Simulation summary

[BLYP] aluminum selenide (110) (Imm2), 10.9-Å-thick slab: CBM depth below vacuum = 3.67 eV
[PET-MAD-S 1.6 (machine-learned potential)] CaPt2GaSn (P4/nmm) (remark: doubtful: it relaxed to a cell whose proportions differ from the given one's by over 8%): formation energy per atom = -0.85 eV/atom
[optPBE-vdW] InGa4P2Sb3 (Cm), Si substituting for Ga (next to 1 P and 3 Sb), 1 in 12 (remark: doubtful: it includes the strain energy of another functional's geometry): substitution energy E_sub = 1.22 eV
[r²SCAN] Al3 Ge2 Sc3 Zn1 (P31m), Si incorporated on the Ge sublattice, site fraction 1/6: N(E) within ~0.4 eV of E_F = 0.431 states/eV per atom
[PET-OMat-S (machine-learned potential)] delta-Pd2Al3 (10-10), 7.3-Å-thick slab: surface formation energy = 1.65 J/m²
[r²SCAN] Cu1 In2 Pd8, thin film exposing the (100) face, ~13 Å thick, indexed on the ordered crystal's axes, outermost In replaced by Ag: calculated band gap = 0.00 eV
[PBEsol] Al1 Ba1 Ga1 (P3m1), neutral Ba self-interstitial, 54-atom supercell, referenced to the pure elements: E_form = 1.46 eV
[SCAN] Sb2Se2Te (R3m), P substituting for Sb (next to 3 Se and 3 Te), 1 in 14: calculated widest DOS gap near the Fermi level E_F = 0.361 eV, calculated gap between the highest occupied and lowest unoccupied levels = 0.361 eV